## CdHgZn2S4 (space group P-42m), Al substituting for Zn, 1 in 8
DFT-r2SCAN results
substitution energy E_sub: 0.2 eV

## GaMgPd (space group P-62m, No. 189), (10-10) surface plane, 8.5 Å film
DFT-r2SCAN results
electron work function: 4.2 eV